DFT results

r2SCAN predicts that the (001) surface of VNbO4 (I41/a) (12.6 Å film) (remark: doubtful: the cells may differ in a second way, such as a distortion that only some of them made, so their differences needn't come from the stated change) has a surface energy of 0.51 J/m². r2SCAN gives In_Co⁰ (9-fold site) in trigonal La3Co2In4 (P3, trigonal) (27-atom cell, from the pure elements) an energy of formation of -0.41 eV. v2-sregTM predicts that the (100) surface plane of tetragonal Ni3Sn (I4/mmm, tetragonal) (7.5 Å film) has a D(E) averaged from about 0.2 eV below to about 0.2 eV above EF of 1.195 states/eV per atom. GFN1-xTB (tight binding) gives Pb_Ti in tistarite (titanium(III) oxide) (1 in 16) a D(E) averaged from about 0.4 eV below to about 0.4 eV above EF of 1.492 states/eV per atom. HSE06 gives Zr_Ti (7-fold site) in monoclinic Ti2PdNiSi4 (Pm, monoclinic) (1 in 8) a D(E) averaged from about 0.4 eV below to about 0.4 eV above EF of 0.296 states/eV per atom. BEEF-vdW gives tetragonal Zr5Ti3N8 (P4/mmm, tetragonal) a D(E) averaged from about 0.4 eV below to about 0.4 eV above EF of 0.396 states/eV per atom. LDA gives the (10-10) surface plane of rhombohedral trinickel diselenide (5.1 Å film) (remark: doubtful: it includes the strain energy of another functional's geometry) a surface energy of 1.18 J/m². PET-OMAD-S (machine-learned potential) predicts that V_Nb⁰ in hexagonal Nb2PtGa3 (P63/mmc, hexagonal) (36-atom cell, from the pure elements) has an energy of formation of 2.21 eV. HSE06 gives Ti_Nb in rhombohedral LiNbO2 (lithium niobite) (R3m, rhombohedral) (1 in 13) (remark: doubtful: it includes the strain energy of another functional's geometry) a ΔE_sub of -0.24 eV. HSEsol gives Ti_Ac in rhombohedral RbNa2AcI6 (R3, rhombohedral) (1 in 4) a computed gap between the highest occupied and lowest unoccupied levels of 2.468 eV, a net μ_spin per cell of 1 μB and a highest spin moment of any atom of 0.930 μB. LAK gives P_O (site 2 of 4) in monoclinic MgZrTa2O8 (P2, monoclinic) (1 in 16) a net μ_spin per cell of 1 μB and a highest spin moment of any atom of 0.311 μB. HSE06 predicts that the (11-20) surface plane of trigonal InSiO3 (P-31m, trigonal) (9.5 Å film) has a computed VBM–CBM gap of 3.78 eV. vdW-DF2 predicts that cubic Ti6In2N (Fm-3m, cubic) has a D(E) averaged from about 0.2 eV below to about 0.2 eV above EF of 1.539 states/eV per atom. LDA gives a sheet of monoclinic Sr2CaI6 (C2/m, monoclinic) (2 layers) an electron affinity (EA) of 3.12 eV. WC gives a (100) film of Co3Ga (about 7 Å thick, with Sn for the outermost Ga) a D(E) averaged from about 0.2 eV below to about 0.2 eV above EF of 1.436 states/eV per atom, an electron spin polarization in an energy window around EF of -67.25 % and a highest spin moment of any atom of 1.709 μB. PBEsol gives tetragonal Ta3NbNi4 (I4mm, tetragonal) a longitudinal wave velocity of the polycrystalline aggregate of 5.120 km/s, a transverse elastic wave velocity in the polycrystal of 2.543 km/s and a Debye temperature from elastic constants of 351.8 K.